{"compound": "Al5InN5P", "space_group": "P3m1, #156", "method": "DFT-LDA", "density [g/cm³]": 3.940, "mean distance to the nearest neighbour [Å]": 1.942, "lattice constant a [Å]": 3.065, "lattice constant c [Å]": 18.17, "mean distance from the In site to its 4 nearest neighbours [Å]": 2.854}